- calcite-type AlBO3 (space group R-3c), (01-18) surface, ending in O over AlBO, from the bulk band edges: HSE06 ionisation energy 8.86 eV
- Ba₂Ge₂Te₅ (space group Pna2₁), substitutional F impurity at the Te site (FTe), position 4a, x/a = 0.08, y/b = 0.7, z/c = 0.55: r2SCAN+rVV10 with HSE06 band edges ε(+1/-1) − Ev 0.76 eV, Ec − ε(+1/-1) 0.59 eV
- scheelite-type calcium selenate, substitutional La impurity at the Ca site (LaCa): r2SCAN with HSE06 band edges number of unpaired electrons in the +1 charge state 0.00, number of unpaired electrons in the 0 charge state 1, number of unpaired electrons in the -1 charge state 0.00
- Ag₂VO₈P₂ (space group P2₁/c), (010) facet, top layer O, then Ag: r2SCAN+U local moment on the vanadium atoms nearest the surface 0.76 Bohr magnetons
- Y₃O₄Br (space group Cmcm), O vacancy (VO), Wyckoff 4c, x = 0, y = 0.57, z = 0.25: r2SCAN with HSE06 band edges full width at half maximum of the emission band at 300 K for hole capture at charge +1 0.60 eV
- Au-Hf-Al compound Au₂HfAl (space group Fm3̄m), neutral Al vacancy (VAl), Al-rich conditions: r2SCAN (remark: ends as Au on Al's site beside a vacancy of Au) unrelaxed defect formation energy 1.28 eV
- rubidium molybdenyl iodate (space group Pna2₁), H in an interstitial position (Hᵢ): DD-RSH-CAM ε(+1/0) − Ev 3.33 eV, Ec − ε(+1/0) 1.80 eV
- InCdSbTe (space group R3m), substitutional Mg impurity at the In site (MgIn): HSE06 ε(0/-1) − Ev 0.03 eV, Ec − ε(0/-1) 0.78 eV
- Fe₄MnSiB₂ (space group I4/mcm), (001) facet, top layer a half-occupied layer of Si, then 2 Fe: r2SCAN vacuum work function 4.70 eV
- GdV0.5Ga0.5O3 (space group Pnma), random alloy: r2SCAN+U site-averaged size of the atomic-sphere spin moment on gadolinium 6.85 Bohr magnetons, site-averaged size of the atomic-sphere spin moment on vanadium 1.50 Bohr magnetons
- O1-nickel dioxide, Cu in an interstitial position (Cuᵢ): r2SCAN+rVV10 with HSE06 band edges (remark: further charges may be stable) no-phonon line energy for hole trapping by the defect in charge state +1 1.29 eV, relaxation energy for hole capture in charge state +1 0.16 eV, luminescence band maximum for radiative capture of a hole by the defect with charge +1 1.14 eV, full width at half maximum of the emission band at 300 K for hole capture at charge +1 0.21 eV
- Ti₃Sn₇O₂₀ (titanium tin oxide) (space group Cmmm), substitutional Nb impurity at the Ti site (NbTi), Wyckoff position 4l (0, 0.5, 0.3): r2SCAN with HSE06 band edges (remark: further charges may be stable) number of unpaired electrons in the +1 charge state 0.00, number of unpaired electrons in the 0 charge state 1
- majindeite (Mo₃Mg₂O₈), Mo on the Mg site (MoMg), 2b site at fractional coordinates 1/3, 2/3, 0.39, optimal growth conditions for forming this defect: r2SCAN with HSE06 band edges (remark: further charges may be stable) defect formation energy at the valence band maximum (q = +3) -1.73 eV, defect formation energy at the valence band maximum (q = +2) -1.31 eV, defect formation energy at the valence band maximum (q = +1) -0.60 eV, defect formation energy at the valence band maximum (q = 0) 1.17 eV
- Na2Pd(NO3)4 (space group P21/c), (001) surface, ending in half a plane of O over O, N, O, half a plane of O and Na, from the bulk band edges: r2SCAN E_vac − E_CBM 5.21 eV
- diamond cubic Si (space group Fd-3m), C on Si's site next to Zn on Si's site: r2SCAN ΔE relative to the closest pair (lowest found, q = -2, d = 3.85 Å) 0.49 eV, ΔE relative to the closest pair (lowest found, q = -2, d = 4.52 Å) 0.62 eV, ΔE relative to the closest pair (lowest found, q = -2, d = 5.45 Å) 0.58 eV
- Ge₄Te₃Se (space group R3m), (112̄0) facet, top layer a half-occupied layer of Te, then Ge, from the bulk band edges: HSE06 ionisation energy 4.60 eV